DFT results

C12H14Cl4N4O2Pt in P-1, #2
functional: r²SCAN shifted to the HSE06 gap with spin–orbit coupling
calculated optical absorption onset relative to Eg: 0.04 eV
direct absorption edge (α = 10 μm⁻¹): 2.63 eV
absorption coefficient at 589 nm from direct transitions: 0.00 per μm
ideal solar conversion efficiency of a 0.5 micron thick PV cell without phonon-assisted absorption: 10.5 %

PdRh4Zr5 in P4/mmm, #123
functional: r²SCAN
hyperbolic bandwidth: 0.00 eV
average interband ε₂ between 800 and 2500 nm: 33

AlBiSbO6 in P-31c, #163
functional: r²SCAN
lightness in the CIE L*a*b* color space: 49
CIELAB a* (+ red, − green): -10
CIELAB b*: -5
chroma (C*ab): 11

C2H6N4NaO4P in C2/c, #15
functional: r²SCAN with spin–orbit coupling
valence-band spin-splitting energy: 0.00 meV
linear spin-splitting coefficient for holes: 0.00 eV Å
CB spin splitting: 0.00 meV
conduction-band spin-splitting coefficient α: 0.00 eV Å

PdZnF4 in C2/c, #15
functional: r²SCAN shifted to the HSE06 gap
RI (long-wavelength limit): 1.66
electronic contribution to the dielectric constant: 2.77
index of refraction at 589 nm: 1.69
long-wavelength birefringence: 0.036
birefringence at 589 nm: 0.043
Abbe number Vd: 30

In3Pt3Sr in P6_3/m, #176
functional: r²SCAN
ħω_p (intraband, unscreened): 3.16 eV
smallest principal Drude plasma energy ħω_p: 2.08 eV
lowest volume plasmon energy Ep: 10.79 eV
localised surface plasmon Q factor (−ε1/ε2) for 633 nm light: 0.45
solar absorptance of an opaque sample: 39 %
fraction of daylight transmitted by a 10-nm-thick film: 32 %

Al4NiCoY2 in Amm2, #38
functional: r²SCAN
Co-site Vzz: -1.57 ×10²¹ V/m²
asymmetry parameter η of the Co EFG tensor: 0.56
abs(CQ) for Co: 16.0 MHz
highest-frequency Co NQR line: 3.31 MHz
Ni-site Vzz: 2.16 ×10²¹ V/m²
asymmetry parameter η of the Ni EFG tensor: 0.37

TaRu2Te6 in C2/m
functional: r²SCAN+rVV10
N_4d(EF) of Ru in states/(eV·Ru atom): 0.88
N_5d(EF) of Ta in states/(eV·Ta atom): 0.76
N_5s(EF) of Te in states/(eV·Te atom): 0.009
N_5p(EF) of Te in states/(eV·Te atom): 0.43

Sn3Ni12V in P4/mmm, #123
functional: r²SCAN
net spin moment: 0.00 μB per atom

double perovskite UCoSr2O6
functional: r²SCAN+U
bulk modulus divided by modulus of rigidity: 2.54
longitudinal sound velocity: 5.32 km s⁻¹
shear sound velocity: 2.70 km s⁻¹
average speed of sound: 3.03 km s⁻¹
TD: 376 K
minimal lattice thermal conductivity (k_min): 1.0 W/mK

Au9Ag2Pt in P4/mmm, #123
functional: r²SCAN
G-modulus: 26.6 GPa
elastic modulus: 75.3 GPa
Poisson's ratio: 0.42
mass per unit volume: 17.5 g/cm^3
bulk modulus B: 151 GPa
universal anisotropy: 0.97

InZn6Ag in Pmm2, #25
functional: r²SCAN
intraband plasma frequency: 7.60 eV
square root of the mean-square Fermi velocity: 12.1 ×10⁵ m/s
resistivity–mean free path product (ρλ): 11.0 ×10⁻¹⁶ Ω m²
minimum unscreened plasma frequency: 6.70 eV
ħω_p (max): 8.91 eV
product of resistivity and electron mean free path along the most favourable axis: 8.41 ×10⁻¹⁶ Ω m²

FeHf2 in Fd-3m, #227
functional: r²SCAN
net spin moment: 0.00 μB per atom

Co6FeTi5 in Immm, #71
functional: r²SCAN
resistivity–mean free path product along the worst axis: 19.8 ×10⁻¹⁶ Ω m²
spin polarization of the current: 18 %

C7H6AuCl3N2 in Cc, #9
functional: r²SCAN+rVV10
mean atoms-in-molecules (AIM) basin volume for Au: 21.3 Å³
mean atoms-in-molecules (AIM) basin volume for C: 10.2 Å³
mean atoms-in-molecules (AIM) basin volume for N: 17.0 Å³
mean atoms-in-molecules (AIM) basin volume for H: 4.7 Å³
mean atoms-in-molecules (AIM) basin volume for Cl: 30.7 Å³

Sr6GeO8 in Fm-3m, #225
functional: r²SCAN
Sr-site Vzz: 11.8 ×10²¹ V/m²
asymmetry parameter η of the Sr EFG tensor: 0.64
abs(CQ) for Sr: 86.7 MHz
highest-frequency Sr NQR line: 14.0 MHz
Ge-site Vzz: 0.00 ×10²¹ V/m²

NbCuNa2S4 in P-42m, #111
functional: r²SCAN with spin–orbit coupling
valence-band spin-splitting energy: 0.00 meV
CB spin splitting: 0.00 meV

Pa2H4Te3 in C2/m, #12
functional: r²SCAN
DOS effective mass md* of the conduction band: 17 m_0
conduction band effective density of states Nc at 300 K: 1.7e+21 per cm³
energy offset of the second conduction band from the first: 0.01 eV
effective mass (holes): 1.1 m_0
density-of-states mass md* for holes: 2.9 m_0
effective density of states in the valence band at 300 K: 1.2e+20 per cm³

PaPtNaS3 in Cmcm, #63
functional: r²SCAN
average volume per atom: 21.6 A^3/atom

Al2ZnSc in Ama2, #40
functional: r²SCAN
N_3d(EF) of Sc in states/(eV·Sc atom): 0.65
N_3d(EF) of Zn in states/(eV·Zn atom): 0.015
N_3p(EF) of Al in states/(eV·Al atom): 0.22

ScGaO3 in R-3
functional: r²SCAN
abs(CQ) for Ga: 9.25 MHz
highest-frequency Ga NQR line: 4.63 MHz
O-site Vzz: -4.41 ×10²¹ V/m²
asymmetry parameter η of the O EFG tensor: 0.86
abs(CQ) for O: 2.73 MHz
highest-frequency O NQR line: 0.739 MHz

WCu2Te4 in P-42m, #111
functional: r²SCAN+rVV10
elastic tensor component C11: 69.0 GPa
elastic tensor component C12: 15.9 GPa
elastic tensor component C13: 10.3 GPa
elastic tensor component C33: 31.3 GPa
elastic tensor component C44: 9.8 GPa
elastic tensor component C66: 22.1 GPa

CrScGe2 in Pbam, #55
functional: r²SCAN
E_form: -0.51 eV atom⁻¹

Sn2Ni9Cr in P4/mmm, #123
functional: r²SCAN
average QTAIM charge of Cr: 0.86 e
average QTAIM charge of Ni: -0.22 e
average QTAIM charge of Sn: 0.56 e